Calculated properties

optB88-vdW//rev-vdW-DF2 run on COOH adsorbed on Mo(321) with an Cl precoverage of 7.2 nm⁻², supercell area of 1.11 nm² (remark: the same calculation in rev-vdW-DF2 missed its lab check on clean surfaces) finished: E_form (ref. H2O(g), CH4(g), H2(g)) = 0.93 eV, change in adsorption energy relative to the clean surface (positive = weaker binding) = 0.62 eV
optB88-vdW//rev-vdW-DF2 run on ZrHCl3 adsorbed on Al-terminated D023-ZrAl3(110) (remark: the same calculation in rev-vdW-DF2 missed its lab check) finished: E_f [reference phases: Zr(s), HCl(g), H2(g)] = -6.67 eV
optB88-vdW//rev-vdW-DF2 run on HCO adsorbed on the Ir(211) surface with 1.6 preadsorbed acetylacetonate ligands per nm², 1.82 nm² cell, acac: acetylacetonate (remark: the same calculation in rev-vdW-DF2 missed its lab check on clean surfaces; the layer has a lower arrangement that the search missed; the search may have missed a lower arrangement of the layer) finished: E_form (ref. CH4(g), H2O(g), H2(g)) = 0.64 eV
r2SCAN+rVV10//rev-vdW-DF2 run on c-CH(SiCl2)CHCHCHCH on Ti5Si3(0001) with mixed Si/Ti termination (remark: the same calculation in rev-vdW-DF2 missed its lab check; run without spin, with rev-vdW-DF2's change with spin added; the program warned about an electronic state; some starts fell apart, so it may be short-lived) finished: E_form using HCl, SiH4, CH4 and H2 gases as references = 1.82 eV
RPBE//rev-vdW-DF2 run on atomic N adsorbed on Ru(0001) precovered with 2.9 tmm per nm², 1.02 nm² cell, tmm: trimethylenemethane (remark: the same calculation in rev-vdW-DF2 missed its lab check on clean surfaces) finished: formation energy ΔEf with respect to gaseous NH3 and H2 = 0.49 eV, change in adsorption energy relative to the clean surface (positive = weaker binding) = 0.43 eV
HSE06 run on interstitial Cl in amorphous In2O3, at a site where it rests at charge -1 as a chloride ion, with Cl bonded to In at 2.62 Å, In at 2.68 Å, In at 2.88 Å, Fermi level at the conduction band minimum, against ½Cl2 (remark: a learned potential made the glass; not checked against measurements; one site in one model; a lower form exists; includes a lasting rearrangement of the glass) finished: formation energy in charge state -1 = -0.05 eV
r2SCAN+rVV10//rev-vdW-DF2 run on CuH adsorbate on Al/Cu-terminated θ-phase CuAl2(101) (remark: the same calculation in rev-vdW-DF2 missed its lab check) finished: formation energy referenced to solid copper and H2 gas = -0.21 eV
HSE06 (relaxed in HSE06) run on F interstitial in 1:4:1 (In:Ga:Zn) amorphous In-Ga-Zn oxide, site where it relaxes to a fluoride ion in charge state -1, F coordinated to two Ga atoms at 1.84 and 2.19 Å, EF at the CBM, relative to ½F2 (remark: a learned potential made the glass; not checked against measurements; one site in one model; includes a lasting rearrangement of the glass) finished: formation energy in charge state -1 = -3.28 eV
HISS run on an O vacancy near the interface of amorphous HfO2 on amorphous Al2O3, 4.1 Å into the amorphous HfO2 from interface 1, at a site bonded to 3 Hf, Fermi level at the VBM of amorphous HfO2, against O2 molecules (remark: one site in one model; not converged with the cell's size; a lower structure may be missing; not checked against measurements) finished: defect formation energy in charge state +2 = -0.75 eV
r2SCAN run on silicon vacancy near the interface of HfO2/SiO2 on the (001) surface of Si, 7.2 Å from interface 1 into the Si, upper (001) Si face in contact with SiO2, 4×Si bonds at the site, EF at Si valence-band top, chemical potential from Si (remark: one site in one model; a nearby site is lower; a lower state of another sort isn't counted; not checked against measurements) finished: defect formation energy in charge state +2 = 4.17 eV, defect formation energy in charge state +1 = 3.87 eV, defect formation energy in charge state 0 = 3.96 eV
RPBE//rev-vdW-DF2 run on SiF3/Si-terminated TaSi2(10-12) with an Cl precoverage of 3.9 nm⁻², supercell area of 1.53 nm² (remark: the same calculation in rev-vdW-DF2 missed its lab check on clean surfaces) finished: E_form (ref. HF(g), SiH4(g), H2(g)) = -3.47 eV, change in adsorption energy relative to the clean surface (positive = weaker binding) = 0.14 eV
r2SCAN+rVV10//rev-vdW-DF2 run on TaH3(cyclo[CCHCHCHCH])Cp adsorbed on N-terminated ε-TaN(10-11) (remark: the same calculation in rev-vdW-DF2 missed its lab check; an adsorbate's ring lies on the surface, and has nearly left its metal) finished: E_f [reference phases: Ta(s), CH4(g), H2(g)] = 6.57 eV
RPBE//rev-vdW-DF2 run on atomic H adsorbed on Al-terminated Al3Ta(110) precovered with 4.3 C2H5 per nm², 1.4 nm² cell (remark: the same calculation in rev-vdW-DF2 missed its lab check on clean surfaces) finished: E_form (ref. H2(g)) = -0.22 eV, change in adsorption energy relative to the clean surface (positive = weaker binding) = -0.36 eV
optB88-vdW//rev-vdW-DF2 run on CH2CHCH_ad on the RhAl(110) facet terminated by both Al and Rh in the presence of 11.9 preadsorbed aluminum atoms per nm², supercell area of 1.01 nm² (remark: the same calculation in rev-vdW-DF2 missed its lab check on clean surfaces) finished: formation energy ΔEf with respect to gaseous CH4 and H2 = 2.69 eV, change in adsorption energy relative to the clean surface (positive = weaker binding) = -0.57 eV
r2SCAN run on oxygen interstitial (O_i) in amorphous In-Ga oxide with In:Ga = 1:5, site in which it sits as a peroxide ion with charge 0, one O having Ga neighbours at 1.97, 2.01 Å and the other Ga at 1.95 Å plus In at 2.23 Å, Fermi level at E_CBM, μ_O = ½E_tot(O2) (remark: a learned potential made the glass; not checked against measurements, and a related check on crystals missed; one site in one model) finished: formation energy in charge state -2 = -1.22 eV
r2SCAN+rVV10//rev-vdW-DF2 run on cyclo[C(CH3)(NCH3)N(CH3)Si] adsorbed on Ni(111) (remark: the same calculation in rev-vdW-DF2 missed its lab check; a bond is so stretched that an adsorbate may be little more than its pieces; some starts fell apart, so it may be short-lived) finished: E_form using CH4, NH3, SiH4 and H2 gases as references = 3.31 eV
HSE06 run on nitrogen vacancy near the HfO2/GaN(0001) interface, 1.5 Å into the GaN from interface 1, the Ga face, (0001), of GaN against HfO2, at a site bonded to 4 Ga, Fermi level at the VBM of GaN, against N2 molecules (remark: one site in one model; not checked against measurements) finished: defect formation energy in charge state 0 = 3.89 eV, defect formation energy in charge state -1 = 6.53 eV
HSE06 run on Si vacancy near the interface of pseudomorphic Si on Si0.75Ge0.25(001), 2.0 Å into the Si from interface 1, at a site bonded to 4 Si, Fermi level at the VBM of Si0.75Ge0.25, against Si (remark: one site in one model; a nearby site is lower; a lower state of another sort isn't counted; not checked against measurements) finished: defect formation energy in charge state +2 = 4.42 eV, defect formation energy in charge state +1 = 4.22 eV, defect formation energy in charge state 0 = 4.15 eV, defect formation energy in charge state -1 = 4.66 eV
RPBE//rev-vdW-DF2 run on atomic Si adsorbed on Si-terminated Mo3Si(110) precovered with 8.9 Si per nm², supercell area of 1.35 nm² (remark: the same calculation in rev-vdW-DF2 missed its lab check on clean surfaces) finished: formation energy ΔEf with respect to gaseous SiH4 and H2 = -0.03 eV, change in adsorption energy relative to the clean surface (positive = weaker binding) = 0.27 eV
r2SCAN+rVV10//rev-vdW-DF2 run on CF3C(O)O on the (100) surface of rhodium (remark: the same calculation in rev-vdW-DF2 missed its lab check) finished: E_form using H2O, CH4, HF and H2 gases as references = 3.77 eV
r2SCAN run on interstitial-type O defect near the boundary of non-crystalline Al2O3 on non-crystalline In3GaZn2O8, 6.2 Å into the amorphous In3GaZn2O8 from interface 2, bonded to 1 In + 2 O at charge +2, bonded to 2 In + 1 Zn at charge -2, Fermi level at the VBM of amorphous In3GaZn2O8, against O2 molecules (remark: one site in one model; not converged with the cell's size; not checked against measurements) finished: defect formation energy in charge state +2 = 0.19 eV
RPBE//rev-vdW-DF2 run on Al(CH3CH(CH2)CH3) adsorbed on Al-terminated NiAl(100) (remark: the same calculation in rev-vdW-DF2 missed its lab check) finished: E_f [reference phases: Al(s), CH4(g), H2(g)] = 2.11 eV
RPBE//rev-vdW-DF2 run on AlH(iPr-amd) adsorbed on Al/Cu-terminated η2-CuAl(001) (axes b < c < a), iPr-amd: N,N'-diisopropylacetamidinate (remark: the same calculation in rev-vdW-DF2 missed its lab check) finished: formation energy relative to Al(s), CH4(g), NH3(g) and H2(g) = 7.90 eV
HSE06 run on silicon vacancy near the interface between SiO2 and Si0.5Ge0.5(001) strained to the Si lattice, distance 4.9 Å into Si0.5Ge0.5 from interface 1, 2 Ge + 2 Si coordinated site, EF at VBM of Si0.5Ge0.5, elemental Si reference (remark: one site in one model; a nearby site is lower; a lower state of another sort isn't counted; not checked against measurements) finished: defect formation energy in charge state -1 = 3.45 eV, defect formation energy in charge state -2 = 3.91 eV